Crystal & Symmetry & System & Theory & Remark & Result \\
\hline
MoRu & #187 & substitutional Nb impurity at the Mo site (Nb$_\text{Mo}$), site fraction 1/18 & DFT (r2SCAN) & - & substitutional energy -0.1 eV \\
NbMo & Cmmm & (100) surface, 12.9 Å film & DFT-PBEsol & doubtful & density of states N(E) averaged over approximately E$_F$ ± 0.2 eV 1.004 states/eV per atom \\